First-principles data

Y3PdPtCd4 (space group Cm) by PBEsol -> density of states N(E) averaged over approximately EF ± 0.4 eV 0.466 states/eV per atom, ΔH_mix relative to Y3Pd2Cd4 (C2/m) and Y3Pt2Cd4 (C2/m) -0.533 meV/atom
tetragonal TiZr2GeO8 (space group I-4), Sb_Ge defect, 1 out of 4 by PBE0 -> computed largest Eg near the Fermi energy 3.173 eV, computed energy gap between occupied and unoccupied states 1.870 eV, total magnetic moment per cell 1 Bohr magnetons, maximum local spin moment 0.181 Bohr magnetons